We ran GGA-PBE on orthorhombic ordered CaMnSi0.5Ge1.5 (No. 71) and found that its net spin moment is 0.74 Bohr magnetons per atom.
When orthorhombic HfTaV2Si4 (No. 47) is calculated with GGA-PBEsol, the crystal density is 8.217 g cm⁻³, the average nearest-neighbor distance is 2.531 angstrom, the lattice constant a is 3.458 angstrom, the lattice parameter b is 4.452 angstrom, the lattice constant c is 7.531 angstrom and the average V-site bond length (12 nearest neighbors) is 2.762 angstrom.
When trigonal TaNbN (No. 157) is calculated with DFT-LDA, the electronic DOS in a window of about ±0.2 eV centered on the Fermi energy is 0.371 states/eV per atom.
When monoclinic Pb6SSe2Te3 (No. 12) is calculated with PBE0@PBE, the computed energy band gap is 1.36 eV.